Calculated properties

crystal  symmetry  functional  result
Sr4Ni3O10  I4/mmm  r²SCAN  volumetric mass density 5.74 g/cm³; energy above the convex hull of competing phases 132 meV atom⁻¹; cohesive energy (E_coh) 4.85 eV per atom; Fermi-level density of states 0.33 per eV per atom
Ac3GaO  Pm-3m, cubic  r²SCAN  volumetric mass density 8.85 g/cm³; cohesive energy (E_coh) 4.55 eV per atom; Fermi-level density of states 0.574 per eV per atom